formula	case	method	remark	result
interstitial H near the interface of SiO2 on Si(001) under 1.5% biaxial compression	site in a-SiO₂ at 0.5 Å from interface no. 1, coordinated by 1 Si in the +1 state and by 1 Si in the -1 state	HISS	one site in one model; one charge is only metastable; a lower state of another sort isn't counted; the same calculation in HSE06 missed its lab check	(+1/-1) charge transition level above the Si VBM 1.63 eV
V_O near the interfaces of a HfO₂/SiO₂ bilayer on Si(110)	2.2 Å into the amorphous SiO2 from interface 2, the first interface of SiO2 with HfO2, at a site bonded to 1 Hf + 1 Si	TASK	one site in one model; one charge is only metastable; the same calculation in HSE06 missed its lab check	(+2/+1) charge transition level above the Si VBM -1.27 eV; (+1/0) charge transition level above the Si VBM -0.76 eV
O vacancy with added H near the Si₄O₅N₂/Si(001) interface	0.3 Å from interface 1 on the amorphous Si₄O₅N₂ side	TASK	one site in one model; its depth differs with its charge; the same calculation in HSE06 missed its lab check	(0/-1) charge transition level above the Si VBM 0.61 eV